## the reaction Si3H8* → SiH3SiH2SiH2* + H* on Ru/Si-terminated CsCl-type RuSi(110) precovered with 12.3 O per nm², 0.97 nm² cell
RPBE//rev-vdW-DF2 results
remark: not checked against measurements; the surface itself rearranges; the layer rearranges into a lower form than its reference; an adsorbed state may be short-lived; it may split as it lands; the layer has a lower arrangement that the search missed; the search may have missed a lower arrangement of the layer; may include a further rebuilding of the surface
energy of reaction with all species adsorbed separately: 0.19 eV

## gas-phase dissociation NbF5(NMe3) → NbF4(NMe3) + F
r2SCAN-D4//ωB97X-D3(BJ) results
remark: not checked against measurements
BDE(0 K): 5.63 eV

## Si(111), with one CH3 on each top Si atom, C atom (in C2H4; bonded to 2 H and C, and to C of the surface) of reacted C2H4 (turned into C3H7 (with CH3 from the slab, on Si)), coverage 0.87 per nm²
HSE06 ΔSCF on r2SCAN+rVV10 geometries results
remark: not checked against measurements; other products may be lower
C 1s BE shift (reference: C attached to C and 2 H in C2H4 vapor): -1.89 eV

## gaseous MoCl4Br, name: bromotetrachloromolybdenum
G0W0@ωB97X-D3(BJ)//ωB97X-D3(BJ) results
remark: not checked against measurements
EB of occupied level 13 (numbered from the HOMO, degenerate levels grouped): 14.2 eV
EB of occupied level 14 (numbered from the HOMO, degenerate levels grouped): 14.3 eV
EB of occupied level 15 (numbered from the HOMO, degenerate levels grouped): 14.4 eV
EB of occupied level 16 (numbered from the HOMO, degenerate levels grouped): 14.9 eV
EB of occupied level 17 (numbered from the HOMO, degenerate levels grouped): 24.5 eV
EB of occupied level 18 (numbered from the HOMO, degenerate levels grouped): 24.7 eV

## H-containing amorphous SiOCN (11 at.% H, simulated as Si40O40N18C10H14), reaction Si-C + H2S → Si-SH + H-C of one molecule with one Si-C bond, for cleavage of one typical 1.86 Å bond between the Si under attack (bound to 2 O, 1 N, 1 C) and the departing C (bound to 2 H, 2 Si, at 109°, 110° and 112° to that bond)
rev-vdW-DF2 on r2SCAN+rVV10 geometries results
remark: the same calculation in r2SCAN+rVV10 missed its lab check on reaction energies; the glass is a bond-switching model
reaction energy ΔE referenced to the isolated molecule and the bare glass, negative if favorable: 0.14 eV

## amorphous InGaZnO4 with 6.9 OH per nm², those unreacted O-H bonds that were held in place (4 per cell) around the step O-SiH3* + H2O → O-SiH2(OH)* + H2 (earlier: SiH3(NiPr2) binds at O-H and loses NiPr2 as HNiPr2), 1.2 nm² cell
finite-field PBEsol results
remark: not checked against measurements; one small patch, and a learned potential made the glass; the product may have lower forms; each bond is taken as a local mode
summed IR stretch intensity (after the step, E ⊥ surface): 79 km/mol

## N_O at the 90° head-to-tail (101) DW in tetragonal PbTiO3, charge state -1, defect at fractional coordinates (0.5, 0.5, 0) of the nonpolar parent cell, one defect per 89 Å² of domain wall
r2SCAN+rVV10 results
shortest bond length of N at its most favorable position at the domain wall: 1.79 Å
Bader charge of N at its most stable site at the domain wall: -1.47 e
shortest bond length of N in the energetically favoured domain: 1.92 Å
N Bader charge in the more stable domain: -1.50 e

## VSi2 (No. 180), S at a vacancy trap on the V sublattice, S with 6 Si and 1 V neighbors, incl. vacancy formation, μ_S from H2S with H2 released, μ_V from pure V
r2SCAN+rVV10 on rescaled r2SCAN geometries results
remark: not checked against measurements
solution energy without ZPE correction: 5.12 eV
ΔE_sol (with r2SCAN ZPE correction): 5.04 eV

## the reactant complex of the gas-phase silylation ReCl5 + SiH4 → Re(SiH3)Cl4 + HCl, triplet
ωB97X-D3(BJ) (ωB97X-V for some structures) results
ΔS(298 K, 1 bar) relative to separated reactants: -122.5 J/(mol K)

## amorphous In-Ga-Zn oxide (In:Ga:Zn = 10:1:1), In atom (neighbours O at 2.09, 2.17, 2.19, 2.21, 2.25 and 2.30 Å; nearest metal In at 3.12 Å; 2.39 Å from the defect) at interstitial H (charge +1; as a hydroxyl; nearest metals In at 2.4 Å, In at 2.6 Å, In at 2.7 Å, In at 2.8 Å and In at 3.1 Å)
r2SCAN results
remark: such values missed their lab check, which had only other elements; a learned potential made the glass
¹¹⁵In quadrupolar coupling constant C_Q: 118 MHz
asymmetry parameter η of the electric field gradient tensor: 0.23

## a-HfO2 with F coverage of 6.7 nm⁻², C atom (bonded to 3 H and In, and to Hf of the surface) of intact adsorbed InMe3, adsorbate coverage of 0.84 per nm²
r2SCAN ΔSCF on r2SCAN+rVV10 geometries results
remark: not checked against measurements; one small patch, and a learned potential made the glass; the surface is metastable, as it has a lower form
C 1s core-level shift (CLS) referenced to C with 3 H and one In as bonded neighbors in the free TMIn molecule: -0.12 eV
ΔEIS(C 1s) relative to C bonded to 3 H and In in gaseous InMe3: 1.14 eV
screening part of the carbon 1s chemical shift, ref. C bound to 3 H and In in gaseous TMIn: -1.26 eV

## Pt (Fm-3m), I trapped at a vacancy, I next to 12 Pt
RPBE on rescaled r2SCAN geometries results
remark: not checked against measurements; run without spin, though r2SCAN would give the crystal moments; the small cell strains the interstitial, raising its energy
binding energy of interstitial iodine to the vacancy excluding ZPE (positive for attraction): 5.12 eV
I–vacancy binding energy (relative to interstitial I, positive for attraction, with r2SCAN ZPE correction): 5.14 eV